At the RPBE on r2SCAN geometries level, Ir substituting for Hf (Ir_Hf) in HfN (Fm-3m, cubic) (remark: not checked against measurements) shows an Ir impurity formation energy, referenced to bulk Ir and bulk Hf of 4.47 eV.
At the ωB97M-V/SMD//B3LYP-D4 level, the first transition state in the aqueous oxidation of the In-As bond of In(OH)2(H2O)-AsH2 (a cluster model of InAs) by H2O2 (6 further explicit waters, etchant at 1 mol/L, multistep oxidation; at this point: In-O forms and 2 H transfers) shows an In(central)–As(leaving) Wiberg index of 0.90, an IAO charge on the central In atom of 1.27 e, an IAO partial charge of the leaving arsenic atom of -0.21 e and a Wiberg bond order (WBO) of the forming indium–oxygen bond of 0.19.
At the DFT-HSE06 level, the hydrogen interstitial (H_i) in the vicinity of the bixbyite In₂O₃(001)–amorphous Al₂O₃ interface (2.1 Å into the amorphous Al2O3 from interface 1, bonded to 1 O at charge +1, bonded to 1 Al at charge -1, Fermi level at the VBM of bixbyite In2O3, against H2 molecules) (remark: one site in one model; not checked against measurements) shows a defect formation energy in charge state +1 of -3.45 eV and a defect formation energy in charge state -1 of 5.01 eV.
According to DFT-HSE06, C on O's site next to Mg on Zr's site in monoclinic ZrO2 (P21/c) (charge 0, spin 1, on the O site with 3 Zr at a mean 2.09 Å, about C1 symmetry, nucleus: Zr with 6 O at 2.11 to 2.20 Å and 1 C at 2.36 Å, 2.36 Å from the atom with the most spin) has a f-orbital spin population in the atom's PAW sphere of 0.002 electrons.
At the rev-vdW-DF2 level, Rh(CH2CHCHCH2)Cp adsorbed on Rh(100) (remark: an adsorbate's ring lies on the surface, and has nearly left its metal) shows an adsorbate Rh–H bond length of 2.00 Å.
According to ωB97X-D3(BJ), the product complex of the gas-phase ligand exchange TaF5 + GeH4 → TaHF4 + GeH3F (singlet) has a tantalum–fluorine distance for the bond that the reaction cleaves of 2.23 Å, a bond order (Mayer) of the Ta–F bond broken on going from reactants to products of 0.28, a germanium–hydrogen distance for the bond that the reaction cleaves of 2.57 Å, a bond order (Mayer) of the Ge–H bond broken on going from reactants to products of 0.05, a d(Ta–H) for the bond formed by the reaction of 1.79 Å and a Ta-H Mayer bond order (bond formed by the reaction) of 0.90.
According to transition-state theory with Eckart tunneling on PBE0-D3(BJ)//ωB97X-D3(BJ), the protonolysis reaction MoI₄(g) + H₂O₂(g) → Mo(OOH)I₃(g) + HI(g) (remark: the same calculation in ωB97M-V missed its lab check on rates) has a base-10 logarithm of the limiting high-pressure rate constant k_∞ in cm³ molecule⁻¹ s⁻¹ at 100 °C of -18.4, a base-10 logarithm of the limiting high-pressure rate constant k_∞ in cm³ molecule⁻¹ s⁻¹ at 200 °C of -17.4, a base-10 logarithm of the limiting high-pressure rate constant k_∞ in cm³ molecule⁻¹ s⁻¹ at 300 °C of -16.8 and a base-10 logarithm of the limiting high-pressure rate constant k_∞ in cm³ molecule⁻¹ s⁻¹ at 400 °C of -16.3.
At the DFT-r2SCAN level, Pt diffusion in bulk hcp Ru (remark: this method missed its lab check) shows a relative stability of substitutional Pt (energy above the lowest-energy Pt state there) of 0.00 eV and an energy of substitutional Pt paired with an Ru-site vacancy, relative to the lowest-energy Pt state there of 2.60 eV.
According to r2SCAN with semicore states, an In atom (bonded to 6 O at 2.12 to 2.34 Å) (the 3rd highest in coupling of 3 such) in amorphous indium zinc oxide with an atomic In:Zn ratio of 5:1 (defect-free, quenched sample 4) (remark: such values missed their lab check, which had only other elements; a learned potential made the glass; the sign means little, as η is near 1) has a ¹¹⁵In quadrupolar coupling constant C_Q of -193 MHz.
According to DD-PBE0 on HSE06 geometries, the B–Li complex (B_Ga–Li_Ga) in wurtzite GaN (charge -1, spin 1/2, about C1 symmetry, nucleus: Ga with 4 N at 1.94 to 2.00 Å, 3.27 Å from the atom with the most spin) (remark: the isotropic part lacks core polarization) has an isotropic hf interaction constant a of ⁶⁹Ga of -9.79 MHz and a Ga-69 dipolar hyperfine constant A_dip (A∥ = A_iso + 2A_dip) of 0.62 MHz.
According to r2SCAN with HSE06 band edges, interstitial Mn in Pb2ZrTiO6 (R3m) (with the pure elements as reservoirs) (remark: a lower state may be missing; not checked against measurements) has a midgap formation energy of -0.87 eV and a lowest-formation-energy charge state at midgap of 3 e.
According to ωB97M-V//r2SCAN+rVV10, the ligand transfer F* + SiBr4 → Br* + SiFBr3, which hands Br to a top Hf atom (originally bonded to 6 F) on (100)-oriented HfF₄ surface (1.52 nm² cell) (remark: not checked against measurements) has an adsorption energy before reaction (negative if bound) of -0.64 eV, a ΔE_rxn (separated reactants → adsorbed products, before desorption) of -0.80 eV and an energy of the separated products relative to the separated reactants, in the most stable surface configuration found of -0.30 eV.